First-principles data

Crystal; Symmetry; Case; Method; Remark; Result
subsurface interstitial N under the Rh(110) surface; -; 1.6 N atoms/nm², most stable site 2.15 to 4.3 Å deep; r2SCAN+rVV10 on rescaled rev-vdW-DF2 geometries; the same calculation in rev-vdW-DF2 missed its lab check on pure metals; "absorption energy (N taken from gaseous NH3 minus 3/2 H2, negative if exothermic) 2.72 eV; energy relative to N on the surface 2.04 eV"
hydroxylated m-ZrO2(-111) with 4.5 bridging OH/nm²; -; reaction Hf(MeCp)2Me2 → Hf(MeCp)2Me* + Me* (Hf(MeCp)2Me2 = dimethylbis(methylcyclopentadienyl)hafnium), surface cell area 1.33 nm², p = 10 Pa; transition-state theory on rev-vdW-DF2//r2SCAN+rVV10; "this method missed its lab check on sticking probabilities; with estimated vibrations"; log10 of the rate constant of the reaction from the adsorbed state in s⁻¹ (250 °C) 5.6
gas-phase dissociation MoCpMe2⁺ → MoMe2⁺ + Cp; -; -; ωB97M-V//ωB97X-D3(BJ); "not checked against measurements; a ground state's spin is unsure"; dissociation energy at 0 K 4.42 eV
tetragonal vanadium trialuminide (Al3V); I4/mmm; vanadium on the Al site, Al on 4d in the ideal crystal, tetragonal D0_22 polymorph; PBEsol; it's magnetic in only some functionals; local magnetic moment of the V defect atom along the cell's 0.00 μB
hydrogenated amorphous silicon carbide (a-SiC:H, 42 at.% H, Si40C44H60 cell); -; one HCl molecule, permeation bottleneck of one glass cell, within a ring comprising 10 silicon and 10 carbon atoms, nearest atom of the undisturbed matrix 1.63 Å from the centre, shortest contact 1.46 Å, H to H; r2SCAN on r2SCAN+rVV10 geometries; "not checked against measurements; the glass is a bond-switching model; for the intact gas, which may also react with the glass"; "barrier to permeation (highest point of the easiest path through the glass, relative to the free gas) 2.44 eV; barrier to diffusion (highest point of the easiest path through the glass, relative to the lowest site) 2.69 eV"
vacant O site near the interface of SiO2 on the (001) surface of Si0.5Ge0.5 strained to Si; -; 0.9 Å into the Si0.5Ge0.5 from interface 1, total charge +1, reaction: Si-H-Si → Si-Si + H on a nearby anion; r2SCAN; "one path at one site in one model; only H's modes are counted; not checked against measurements"; "zero-point correction to the forward barrier (with hydrogen) -0.051 eV; zero-point correction to the forward barrier (with deuterium) -0.036 eV; zero-point correction to the reverse barrier (with hydrogen) -0.189 eV; zero-point correction to the reverse barrier (with deuterium) -0.134 eV; zero-point correction to the reaction energy (with hydrogen) 0.138 eV; zero-point correction to the reaction energy (with deuterium) 0.098 eV"
gas-phase dissociative ionization e⁻ + RhMeCl2 → RhMeCl + Cl⁺ + 2 e⁻; -; -; PBE0-D3(BJ)//ωB97X-D3(BJ); "not checked against measurements; a ground state's spin is unsure"; thermochemical threshold energy at 0 K 16.01 eV
diamond cubic silicon; Fd-3m; vanadium in an interstitial position, charge 0, spin 5/2, about Td symmetry, nucleus: Si with 4 Si at 2.35 to 2.36 Å, 8.18 Å from the atom with the most spin, mean of 12 alike; r2SCAN on HSE06 geometries; the ground state is unsure; net spin on the atom (in its Voronoi cell) 0.007 electrons